Calculated properties

crystal	space group	system	theory	result	experiment
GaSbO4	Cmmm	-	r²SCAN	modulus of rigidity 110 GPa; elastic modulus (E) 281 GPa	-
orthorhombic Ti-Pd-Cu compound Ti2Pd2Cu	Cmcm, orthorhombic	-	r²SCAN	density 8.27 g/cm^3; ΔE vs. competing phases 53 meV per atom; crystal binding energy relative to isolated atoms 4.74 eV atom⁻¹; electronic DOS g(E_F) 0.77 per eV per atom	-
hexagonal rubidium telluride (Rb2Te2)	P-62m, hexagonal	-	r²SCAN+rVV10	volume per atom 46.6 Å3/atom	-
orthorhombic scandium gallium arsenide (Sc2GaAs)	Cmcm, orthorhombic	(101) facet	r²SCAN	γ_surf 1.00 J/m2	-
orthorhombic CdMg2TeSe2	Cmc2_1, orthorhombic	-	r²SCAN	density 4.23 g/cm^3; ΔE vs. competing phases 46 meV per atom; crystal binding energy relative to isolated atoms 3.10 eV atom⁻¹	-
tetragonal silver aluminum tin telluride (AgAlSnTe4)	I-4, tetragonal	-	PBEsol	magnetic moment per atom 0.00 μB/atom	-
trigonal sodium manganese telluride (NaMn3Te6)	P-3m1, trigonal	-	r²SCAN+rVV10	magnetic moment per atom 1.03 μB/atom	-
chalcopyrite zinc tin arsenide(102) surface	-	-	r²SCAN+rVV10	γ_surf 0.83 J/m2	-
HP-bismuth oxide(10-10) surface	-	-	r²SCAN+rVV10	ionization energy 5.55 eV	-
orthorhombic indium aluminum nitride (In2AlN3)	Cmc2_1, orthorhombic	-	AFQMC on cohesion (with the RPA's size correction)	auxiliary-field QMC cohesive energy E_coh 4.51 eV atom⁻¹; relative correlation contribution to the cohesive energy 48 %	-
cubic magnesium indium sulfide (MgIn2S4)	Fd-3m, cubic	-	r²SCAN+rVV10	density 4.07 g/cm^3; ΔE vs. competing phases -10 meV per atom; crystal binding energy relative to isolated atoms 3.83 eV atom⁻¹	density 4.132 g/cm³ (spinel, X-ray density)
orthorhombic aluminum vanadium oxide (Al2VO5)	Cmcm, orthorhombic	-	HSE06	theoretical direct gap E_g^dir 2.27 eV; density 3.85 g/cm^3; ΔE vs. competing phases 27 meV per atom	-
tetragonal ZrOS	P4/nmm	-	r²SCAN	heat of formation -2.77 eV atom⁻¹	-
arsenopyrite-type RuSbTe	P2_1/c, monoclinic	-	G0W0 with spin-orbit coupling	theoretical bandgap energy 0.92 eV	band gap 0.5 eV (thermal gap, from data above 500 K, resistivity vs temperature)
tetragonal Ta-Ni-Ga compound Ta4NiGa(201) surface	P4/mcc, tetragonal	spin-restricted	r²SCAN	E_vac − E_F 4.14 eV	-
orthorhombic vanadium manganese boride (VMn2B4)	Immm, orthorhombic	-	r²SCAN	modulus of rigidity 221 GPa; elastic modulus (E) 516 GPa	-
xenotime YPO4	I41/amd	gap: HSE06, wavelength: 589, thickness: 500	an independent-particle absorption spectrum (r²SCAN, shifted to HSE06's gap)	theoretical optical absorption edge minus bandgap 0.21 eV; index of refraction at 589 nm 1.74; refractive-index anisotropy at 589 nm 0.076	refractive index 1.72, size of the birefringence 0.095 (xenotime, at 589 nm)
monoclinic BeZnSi2N4	Pc, monoclinic	-	HSE06	theoretical bandgap energy 6.04 eV	-
SrCuSn2	Cmcm	-	r²SCAN	density 6.33 g/cm^3; ΔE vs. competing phases -7 meV per atom; crystal binding energy relative to isolated atoms 3.52 eV atom⁻¹; electronic DOS g(E_F) 0.32 per eV per atom	-
Hg3Te2Br2	I213	-	r²SCAN+rVV10	bulk modulus B 23 GPa	-
SnTe	Cmcm	-	r²SCAN+rVV10	magnetic moment per atom 0.00 μB/atom	-
monoclinic NiCu2SiO5	C2/m, monoclinic	-	r²SCAN+U	density 4.81 g/cm^3; ΔE vs. competing phases 25 meV per atom	-
cubic Mn-Ni-Rh-Sn compound MnNiRhSn(110) surface	F-43m, cubic	-	r²SCAN	γ_surf 1.28 J/m2	-
As2O5	P212121	-	r²SCAN	density 4.45 g/cm^3; ΔE vs. competing phases -144 meV per atom; crystal binding energy relative to isolated atoms 4.06 eV atom⁻¹	cohesive energy 4.0329 eV per atom (0 K); As2O5 (phase not stated): density 4.32 g/cm³ (described as amorphous powder)